## added Ir atom in a-SiCN:H (H content 21 at.%), lowest-energy site per supercell, averaged over supercells
r2SCAN+rVV10 on r2SCAN geometries results
remark: not checked against measurements; the glass is a bond-switching model; the guest binds to a flaw of the glass in some cells; a charge between them is left out, as it didn't stay on the guest
(1+/1-) charge transition level above the VBM: 1.63 eV

## bare β-Ga2O3(010), C atom (in CH3AlCl; bonded to 3 H and Al) of reacted AlMe2Cl (split into CH3AlCl (on Ga and O) and CH3 (on Ga)), coverage 0.73 per nm²
r2SCAN ΔSCF on r2SCAN+rVV10 geometries results
remark: not checked against measurements; the surface is metastable, as it has a lower form; other products may be lower
C 1s binding energy shift relative to C bonded to 3 H and Al in gas-phase AlMe2Cl: -0.61 eV
initial-state C 1s core-level binding-energy shift (reference: C bonded to 3 H and Al in gaseous AlMe2Cl): 0.37 eV
final-state (screening) contribution to the C 1s core-level shift relative to C bonded to 3 H and Al in gaseous AlMe2Cl: -0.98 eV

## gas-phase oxidative addition CoCp(CO) + HBr → CoHCpBr(CO)
ωB97X-D3(BJ) results
remark: a species has a lower, rearranged form
ΔS of reaction at 1 bar and 298 K: -162.1 J/(mol K)
ZPE contribution to the enthalpy of reaction: 13.8 kJ/mol

## an extra Y atom in amorphous SiBCN with 8% H, charge +3, Fermi level at mid-gap, mean over cells' lowest sites
r2SCAN results
remark: not checked against measurements; the glass is a bond-switching model; the guest binds to a flaw of the glass in some cells; the glass settled further in some cells
solution energy relative to bulk Y: -1.17 eV
solution energy referenced to the isolated Y atom: -5.28 eV

## low-density amorphous InGaZnO4 (5.24 g/cm³), Ga atom (bonded to 3 O and 1 H; to 4 O without the defect; 1.43 Å from the defect) at an O vacancy with one H 2.1 Å away (charge -1; as H on metal; the missing O was bonded to 2 Ga and 1 Zn; the metals nearest to the vacant site are Ga at 1.4 Å, Ga at 1.4 Å, Zn at 1.9 Å, Ga at 3.8 Å and In at 3.8 Å)
LAK on r2SCAN geometries results
remark: such values missed their lab check; a learned potential made the glass; metals trap two of the electrons, and in HSE06 such forms are almost never as stable as charge +1
NQCC C_Q for Ga-71: -12.3 MHz

## anatase TiO2 co-doped with 1 V on Ti and 1 N on O sites per 16 formula units, lowest-energy arrangement found, stress-free, space group Pm, axes of the ideal anatase cell with a ≤ b, single domain at 0 K, clamped strain
LDA results
remark: the same calculation in r2SCAN+rVV10 missed its lab check
⟨εs⟩: 43.8
static dielectric constant ε0 in the a direction: 52.1
static permittivity εb: 51.0
εc(0): 28.2

## amorphous 4:1:1 indium-gallium-zinc oxide, O atom (bonded to 2 In and 1 Ga at 1.79 to 2.14 Å), pristine, quenched model 6
r2SCAN with semicore states results
remark: such values missed their lab check; a learned potential made the glass
¹⁷O quadrupole coupling C_Q (eQV_zz/h): 5.28 MHz

## H loss from SiHCl3* to give SiCl3* and H* on the Si-terminated (10-12) facet of NbSi2 already carrying 13.7 Si adatoms per nm², surface cell area 1.53 nm²
harmonic transition-state theory on RPBE//rev-vdW-DF2 results
remark: the layer has a lower arrangement that the search missed; the surface itself rearranges; may be too fast, as any rise to the separated fragments isn't counted
common logarithm of the reaction probability per molecule striking the surface from the gas at 300 °C: -12.9

## GeS2 (amorphous), one HCl molecule, lowest-energy site in one cell, centered 3.18 Å from the nearest atom of the pristine glass, shortest contact H–S 2.30 Å
PBE0-D3(BJ) on r2SCAN+rVV10 geometries results
remark: not checked against measurements; a learned potential made the glass; for the intact gas, which may also react with the glass
solution energy E_sol (gas-phase reference, negative = bound): -0.45 eV

## hydroxylated monoclinic HfO2(-111), with 2.3 terminal OH and 2.3 bridging OH per nm², band of the antisymmetric Hf-O stretch of O bonded to three Hf (mixed with the antisymmetric Hf-O stretch of O bonded to two Hf; skeletal bend at Hf bonded to seven O; one mode per cell) at the reacting site after the step (O)2HfCl2* + H2O → (O)2HfCl(OH)* + HCl (earlier: HfCl4 binds at O-H and loses Cl as HCl, then the grafted group loses Cl as HCl to another O-H), 1.3 nm² cell
rev-vdW-DF2 results
remark: not checked against measurements; the product may have lower forms
infrared intensity per cell for polarization perpendicular to the surface: 210 km/mol

## amorphous oxide of In and Zn in the atomic ratio 1:2, In atom (bonded to 4 O and 1 H; to 5 O without the defect; 2.03 Å from the defect) at an O vacancy holding two H (charge +2; as one H on metal and a hydroxyl; the missing O was bonded to 2 In and 1 Zn; nearest metals Zn at 1.9 Å, In at 2.0 Å, In at 2.0 Å, In at 3.2 Å and Zn at 3.9 Å)
HSE06 on r2SCAN geometries results
remark: such values missed their lab check, which had only other elements; a learned potential made the glass
¹¹⁵In quadrupole coupling C_Q (eQV_zz/h): -170 MHz

## reaction ScCp2Cl* → ScCpCl* + (Cp)* on Sc/Si-terminated ScSi(010) (axes c < a < b)
optB88-vdW//rev-vdW-DF2 results
remark: the same calculation in rev-vdW-DF2 missed its lab check; DFT didn't follow the whole path
activation energy from the adsorbed reactant: 0.32 eV
transition-state level on the energy profile, with the gas-phase reactant as zero: -2.26 eV

## C dangling bond (backed by three Si, a C adatom over a second-layer C) with P in place of the C near the interface of SiO2 on the polar faces of 4H-SiC, 0.4 Å into the amorphous SiO2 from interface 1, the Si face (0001) of 4H-SiC against SiO2
HISS results
remark: one site in one model; the same calculation in HSE06 missed its lab check
position of the +2/+1 charge transition level relative to the valence-band maximum of 4H-SiC: 0.83 eV
position of the +1/0 charge transition level relative to the valence-band maximum of 4H-SiC: 1.27 eV

## Mo at the Σ3 (112)[1-10] symmetric tilt grain boundary in fcc Rh, substituting for Rh, 1.41 solute atoms per nm²
r2SCAN + Landauer transport results
remark: this method missed its lab check on pure metals' clean boundaries; the solute hardly binds there; the solute's site lies off the boundary plane; may not be converged
increase in resistance-area product over the clean boundary: 0.039 fΩ m²
AR: 0.407 fΩ m²
mean electron reflectivity: 48.5 %
area-normalised Landauer conductance, G/A: 1.191 ×10¹⁵ S/m²

## 5-atom Sn cluster on CH3-terminated Si(111), with one CH3 per top-layer Si atom, prior to any reaction with the substrate
r2SCAN+rVV10 results
remark: this method missed its lab check; may include a change of the surface itself; the flat form isn't level
relative energy of the upright or heaped isomer with respect to the flat-lying isomer: -0.87 eV

## shorted capacitor of polar (Pca21) Hf0.5Zr0.5O2 (001) on Ti-ended TiN(111) and under Ta-ended TaN(111), 8 cation planes thick, ordered alloy, rock-salt TiN and rock-salt TaN strained to fit the film, abrupt single-domain model, polarization counted from cubic fluorite, polarized away from the top interface
PBEsol on r2SCAN+rVV10 geometries results
remark: not checked against measurements; an electrode reconstructed; the film became distorted at an interface
out-of-plane electric field in the film (negative when opposite to the polarization): -3.2 MV/cm

## the reaction Ti(CH3)Cl3* → Ti(CH2)Cl3* + H* on Al-terminated γ-TiAl(110) precovered with 8.8 CH3 per nm², 1.37 nm² cell
optB88-vdW//rev-vdW-DF2 results
remark: the same calculation in rev-vdW-DF2 missed its lab check on clean surfaces' barriers; the layer has a lower arrangement that the search missed; the surface itself rearranges; the search may have missed a lower arrangement of the layer; may include a further rebuilding of the surface; the layer is metastable; only an estimate, as no saddle converged
transition-state destabilisation relative to the clean surface, both energies referenced to the gas (positive = less stable): 1.28 eV

## rutile titanium(IV) oxide (space group No. 136), Pt at the Ti position (Pt_{Ti}), charge +1, spin 1/2, about C1 symmetry, nucleus: O with 1 Pt at 1.90 Å and 2 Ti at 2.12 to 2.15 Å, with the most spin
HSE06 results
p-projected spin magnetization within the atom's PAW sphere: 0.447 electrons

## interstitial Rh in amorphous ZrO2, 0 charge state, average over supercells
PBEsol on r2SCAN geometries results
remark: not checked against measurements; a learned potential made the glass
migration barrier over 10 Å from the lowest-energy site: 1.86 eV

## rutile tin(IV) oxide (space group No. 136), complex formed by In at the Sn position and In at the Sn position (In_{Sn}–In_{Sn}), charge -1, spin 1/2, about Cs symmetry, nucleus: In with 6 O at 2.06 to 2.21 Å, part of the defect, 2.21 Å from the atom with the most spin
DD-PBE0 on HSE06 geometries results
remark: the isotropic part lacks core polarization
¹¹⁵In isotropic hyperfine constant: -56.1 MHz
axial hyperfine parameter b for indium-115 (with A∥ = a + 2b): -1.41 MHz

## amorphous 1:1:2 indium-gallium-zinc oxide, O atom (of those within 4 Å) whose 1s level changes most at an O vacancy (charge 0)
r2SCAN with half a core hole results
remark: such values missed their lab check; a learned potential made the glass; some sites may ionize in a larger cell; some sites aren't minima in HSE06; some sites include a lasting rearrangement of the glass
site-to-site variation (1σ) in the O K-edge XAS centroid energy across 32 sites: 0.31 eV
spectral centroid Ec of the O K-edge absorption over 528–548 eV at 1 eV broadening, calibrated using the measured ZnO peak and averaged over the 4 sites with 2 Ga + 1 Zn coordination: 539.10 eV
spectral centroid Ec of the O K-edge absorption over 528–548 eV at 1 eV broadening, calibrated using the measured ZnO peak and averaged over the 3 sites with 1 Ga + 3 Zn coordination: 538.87 eV
center of gravity of the O K-edge absorption from 528 to 548 eV (mean of the 3 sites coordinated to 1 In, 1 Ga and 1 Zn, with 1 eV broadening, energy scale calibrated to the measured ZnO peak): 538.84 eV
center of gravity of the O K-edge absorption from 528 to 548 eV (mean of the 7 sites coordinated to 1 In, 1 Ga and 2 Zn, with 1 eV broadening, energy scale calibrated to the measured ZnO peak): 538.65 eV
spectral centroid Ec of the O K-edge absorption over 528–548 eV at 1 eV broadening, calibrated using the measured ZnO peak and averaged over the 3 sites with 1 In + 3 Zn coordination: 538.81 eV

## As-on-Al substitution close to the Al2O3/In0.5Ga0.5As(001) interface, In0.5Ga0.5As cation-terminated, 5.8 Å into the amorphous Al2O3 from interface 1, the upper cation-terminated (001) face of In0.5Ga0.5As against Al2O3, at a site bonded to 5 O
HSE06 results
remark: one site in one model; one charge is only metastable; this method missed its lab check
E(+2/+1) − EV, with EV of In0.5Ga0.5As: 0.77 eV
(+2/+1) charge transition level below the CBM of In0.5Ga0.5As: -0.25 eV
ε(+2/+1) − E_VBM, a-Al2O3: 2.88 eV
E_CBM(a-Al2O3) − ε(+2/+1): 2.55 eV

## bare copper (111) substrate, band of the bend of CH bonded to two C and Cu (mixed with the bend of CH bonded to two C; the 3rd highest in wavenumber of 8 such; 2 modes per cell) at the reacting site after the step RuCp2 → Ru(C5H5)* + C5H5*, cell area 0.9 nm²
rev-vdW-DF2 results
remark: such values missed their lab check in r2SCAN+rVV10; the product may have lower forms
harmonic band position averaged over modes with intensities as weights: 1027 cm-1

## one monolayer of SiGeTe2 in the SnS structure type, oriented with Si,Te above and Ge,Te below, structural relaxation initialized in a polar state
r2SCAN+rVV10 results
remark: not checked against measurements; another form is lower than the polar one
length of the shortest Ge–Te bond at the 5-coordinated Ge site: 2.70 Å
max. Ge-Te distance (Ge CN = 5): 3.26 Å
length of the shortest Si–Te bond at the 5-coordinated Si site: 2.64 Å
max. Si-Te distance (Si CN = 5): 3.32 Å